Calculated properties

* H2Se adsorbed on bare Co(0001), coverage 1.19 per nm², intact: rev-vdW-DF2 (remark: at best metastable, as a reacted form is lower in r2SCAN+rVV10) shortest Se_ads–Co_surf bond distance 2.39 Å